Simulation summary

BEEF-vdW gives AgCu$_2$FrS$_2$ (C2/m) an atomic volume of 32 Å3/atom.
r²SCAN predicts that PtRhV$_4$ (F$\bar{4}$3m) ((001)-plane biaxial strain: +3.6%, cell clamped out of plane) has a density of states within about 0.2 eV of the Fermi energy of 0.870 states/eV per atom, a strain-induced change in total energy of 47.00 meV atom⁻¹ and an average in-plane stress (tensile positive) of 14.50 GPa.